Within EAM (force field), the (001) surface of WMo (space group P2_1/m, monoclinic) (5.2-Å-thick slab) is found to have a surface energy per unit area of 2.48 J/m^2.
Within PBE+D3(BJ), the (110) surface of zinc-blende CuCl (5.8-Å-thick slab) (remark: doubtful: it includes the strain energy of another functional's geometry) is found to have a surface energy per unit area of 0.14 J/m^2.
The (11-20) surface of hexagonal WN (space group P-6m2, hexagonal) (7.2-Å-thick slab) was studied in PET-OMat-S (machine-learned potential), where its surface energy per unit area equals 1.79 J/m^2.
The (110) surface of TaNb3 (space group Fm-3m, cubic) (9.4-Å-thick slab) was studied in WC (remark: doubtful: it includes the strain energy of another functional's geometry), where its surface energy per unit area equals 2.42 J/m^2.